First-principles data

## BiSI in Pmmn, no. 59
r2SCAN meta-GGA results
electron effective mass m*: 0.18 m_0